Compound; Symmetry; Case; Method; Result; measured
Cs4U3Mo3O20; P1; -; HSE; "computed Eg^dir 4.24 eV; computed Eg (with SOC) 3.76 eV; D_calc 5.21 g/cm³; energy above the lowest-energy combination of other phases -4 meV atom⁻¹"; -
Mn; No. 229; no spin; r²SCAN; "D_calc 8.69 g/cm³; cohesive energy (E_coh) 2.65 eV per atom; Fermi-level density of states 1.832 per eV per atom"; "Mn (I-43m): cohesive energy = 67 kcal/mol (300 K); Mn (phase not stated): density = 7.4 g/cm³ (293 K, one allotrope, not named)"
chalcopyrite AgAlSe2; No. 122; -; the study of doping limits (r2SCAN, against HSE06's band edges); "n-type doping limit below the conduction band minimum 0.80 eV; Fermi-level limit for hole doping, measured upward from the top of the valence band -0.15 eV; higher of the two doping limits, each measured into the gap from its band edge 0.80 eV"; -
RbCaAs; No. 129; -; r2SCAN+rVV10; compression modulus 24 GPa; -
β-NaFeO2-type MgSnN2; -; elements: metals; r²SCAN; minimum swap energy ΔE_swap over pairs of unlike atoms 1.30 eV; -
Ruddlesden-Popper Ba2ZrO4; No. 139; La replacing Zr; r2SCAN, against HSE06's band edges; "acceptor level position above Ev 1.28 eV; energy separation between the deepest defect level and the nearest band edge 1.28 eV"; -
CaAs2O6; No. 162; (10-11) slab; band alignment in G0W0 (on r2SCAN's bands); depth of the G0W0 conduction band minimum below the vacuum level at the most stable surface 3.10 eV; -
YCu3S3; No. 148; -; an optimally tuned hybrid (PBE-based, with a spin-orbit correction); excess of the minimum direct energy gap over Eg as predicted by the optimally tuned hybrid 0.28 eV; -